Calculated properties

DFT-r2SCAN predicts that Co₂IBr₃ in P222₁ has a volume per atom of 32.3 Å^3/atom.